Task: estimate the r²SCAN result for MnFe2Ni [P4mm] (remark: doubtful: it includes the strain energy of another functional's geometry).
Answer: formation energy 0.23 eV/atom

Task: estimate the LDA result for V3Al2C [P4132].
Answer: density of states within about 0.4 eV of the Fermi energy 0.546 states/eV per atom